DFT results

Q: What does DFT-r2SCAN give for SrRh2GaSn (space group P4/nmm)?
A: The orbital-resolved DOS at E$_{F}$ for Sr 4d (eV⁻¹ per Sr atom) is 0.38, the orbital-resolved DOS at E$_{F}$ for Rh 4d (eV⁻¹ per Rh atom) is 0.42, the orbital-resolved DOS at E$_{F}$ for Ga 4s (eV⁻¹ per Ga atom) is 0.059, the orbital-resolved DOS at E$_{F}$ for Ga 4p (eV⁻¹ per Ga atom) is 0.44, the orbital-resolved DOS at E$_{F}$ for Sn 5s (eV⁻¹ per Sn atom) is 0.050 and the orbital-resolved DOS at E$_{F}$ for Sn 5p (eV⁻¹ per Sn atom) is 0.34.

Q: What does DFT-r2SCAN give for Ga$_{4}$Mg$_{3}$ (space group Immm, #71)?
A: The orbital-resolved DOS at E$_{F}$ for Ga 4s (eV⁻¹ per Ga atom) is 0.099 and the orbital-resolved DOS at E$_{F}$ for Ga 4p (eV⁻¹ per Ga atom) is 0.36.

Task: estimate the DFT-r2SCAN result for Y$_{2}$NS (space group R$\bar{3}$m, #166).
Answer: orbital-resolved DOS at E$_{F}$ for Y 4d (eV⁻¹ per Y atom) 0.52, orbital-resolved DOS at E$_{F}$ for N 2p (eV⁻¹ per N atom) 0.065 and orbital-resolved DOS at E$_{F}$ for S 3p (eV⁻¹ per S atom) 0.070

Task: estimate the DFT-r2SCAN result for Ni$_{7}$GeSi$_{2}$ (space group I4/mmm, #139).
Answer: orbital-resolved DOS at E$_{F}$ for Ni 3d (eV⁻¹ per Ni atom) 0.40, orbital-resolved DOS at E$_{F}$ for Ge 4s (eV⁻¹ per Ge atom) 0.026, orbital-resolved DOS at E$_{F}$ for Ge 4p (eV⁻¹ per Ge atom) 0.28 and orbital-resolved DOS at E$_{F}$ for Si 3p (eV⁻¹ per Si atom) 0.26